DFT results

Compound  Symmetry  System  Functional  Remark  Result
α-quartz silicon dioxide  -  O vacancy defect adjacent to Si-site P, net spin 0 μB at charge +3 and 1 μB at charge +2, in a metastable form at charge +2  HISS  it has rearranged away from the named sites; the pair isn't bound at some charges; an unsure charge correction; such values missed their lab check  relaxation energy in charge state +3, from the equilibrium geometry of charge state +2 2.17 eV; Huang–Rhys factor S for relaxation in charge state +3 from the geometry of charge state +2 52; accepting-mode phonon energy ħΩ for charge state +3, along the +3/+2 configuration coordinate 37 meV; relaxation energy in charge state +2, from the equilibrium geometry of charge state +3 2.65 eV; Huang–Rhys factor S for relaxation in charge state +2 from the geometry of charge state +3 50; accepting-mode phonon energy ħΩ for charge state +2, along the +3/+2 configuration coordinate 49 meV
HfO2  Pca21  Si on Hf's site, charge -1, spin 1/2, about C1 symmetry, nucleus: O with 1 Si at 1.71 Å and 2 Hf at 2.11 to 2.23 Å, 1.71 Å from the atom with the most spin  r2SCAN on HSE06 geometries  the electron may be partly the host's own  ¹⁷O CQ 3.17 MHz; net spin within the atom's Voronoi cell 0.047 electrons
vacancy–hydrogen complex with two H in one V_O in low-density amorphous InGaZnO4 (5.53 g/cm³)  -  mean over sites  DD-PBE0  a learned potential made the glass; not checked against measurements  reaction energy of H2 gas with the vacancy to fill it, per H atom, charge 0 empty and 0 filled, Fermi level at the conduction band edge (CBM), negative if favorable 0.12 eV; reaction energy of H2 gas with the vacancy to fill it, per H atom, charge +2 empty and 0 filled, Fermi level at the conduction band edge (CBM), negative if favorable -0.40 eV
reaction Ru(cymene)(tmm)(g) + 7 N2H4(g) → Ru(s) + 14 HCN(g) + 17 H2(g)  -  cymene: p-cymene, tmm: trimethylenemethane  RPBE//rev-vdW-DF2  this method missed its lab check, putting depositions too far uphill  reaction energy without zero-point or thermal corrections 14.33 eV; reaction free energy ΔG(T = 200 °C, pi = 1 bar for each gas) -5.70 eV; reaction free energy ΔG(T = 300 °C, pi = 1 bar for each gas) -8.91 eV; reaction free energy ΔG(T = 400 °C, pi = 1 bar for each gas) -12.16 eV